Q: What does mTASK give for Mg1 Sr4 Te5 (space group No. 139)?
A: The calculated minimum vertical band gap is 3.213 eV.

Task: estimate the r2SCAN result for Au1 Br3 Cs1 Rb3 (space group No. 38).
Answer: highest Γ-point phonon frequency of the simulation cell 91.48 1/cm and mixing energy relative to Cs4AuBr3 and Rb4AuBr3 in the Cmmm structure 3.666 meV atom⁻¹